{"compound": "Y2Zr2O7", "space_group": "Fd-3m", "method": "r2SCAN", "cell volume per atom [Å³/atom]": 13.1}
{"compound": "PdSr₂O₃", "space_group": "Immm", "method": "r²SCAN+rVV10", "calculated minimum direct energy gap [eV]": 0.94}
{"compound": "LuAsO4", "space_group": "I41/a", "method": "r2SCAN", "calculated band gap [eV]": 4.61}
{"compound": "Be3TeSe2", "space_group": "Cc", "method": "r²SCAN+rVV10", "net magnetic moment μ [μB/atom]": 0.00}
{"compound": "Mg₃SiO", "space_group": "P4/mbm", "method": "r²SCAN+rVV10", "cell volume per atom [Å³/atom]": 14.6}
{"compound": "GdAg9Au17", "space_group": "Cm", "method": "r2SCAN", "compression modulus [GPa]": 127}
{"compound": "AlHgHf", "space_group": "P2/m", "method": "r2SCAN", "net magnetic moment μ [μB/atom]": 0.00}
{"compound": "zinc molybdate", "space_group": "C2/m", "method": "r2SCAN", "formation energy per atom [eV atom⁻¹]": -1.97, "measured": "ZnMoO4 (P-1): formation enthalpy -1139.7 kJ/mol"}